Simulation summary

Q: What does LAK on r2SCAN geometries give for a Zn atom (bonded to 5 O; 2.97 Å from the defect) at interstitial H (charge -1; as H on metal; nearest metals Zn at 1.6 Å, Ga at 1.7 Å, Zn at 3.0 Å, Zn at 3.2 Å and Ga at 3.3 Å) in a-InGaZnO₄ (remark: such values missed their lab check; a learned potential made the glass; usually not the lowest form at this charge; the sign means little, as η is near 1)?
A: The zinc-67 quadrupolar coupling C_Q is 12.5 MHz.